Simulation summary

| formula | space group | case | theory | remark | specific surface energy [J m⁻²] |
|---|---|---|---|---|---|
| tetragonal BeSiSb2 | I-42d, tetragonal | (100) face | r2SCAN+rVV10 | - | 0.95 |
| orthorhombic Pd5Ag3Au4 | Pmm2, orthorhombic | (001) face | r2SCAN | - | 1.35 |
| hexagonal ScWC2 | P6_3/mmc, hexagonal | (10-12) face, same orientation, cut at a different position | r2SCAN | - | 2.21 |
| monoclinic Cs2WOF6 | Cm, monoclinic | (001) face | r2SCAN | - | 0.10 |
| monoclinic Ag2InAlTe4 | Pc, monoclinic | (100) face | r2SCAN | - | 0.27 |
| orthorhombic ThMnB4 | Pbam, orthorhombic | (211) face | r2SCAN | - | 2.03 |
| low-temperature 2H-BaMnO3 | - | (21-30) face | r2SCAN | - | 0.83 |
| Sc4Rh3Ir | P4/mmm | (112) surface | r2SCAN | - | 1.88 |
| trigonal Cd4Te3S | P3m1, trigonal | (11-20) face | r2SCAN | - | 0.21 |
| (B3P4H16)(BF4) | P21/m | (001) surface | r2SCAN+rVV10 | perhaps lowered by a distortion | 0.14 |
| monoclinic TiNb3Te3I5 | Cm, monoclinic | (100) face | r2SCAN+rVV10 | - | 0.16 |
| VSi2 | Ccce | (310) surface | r2SCAN | - | 2.18 |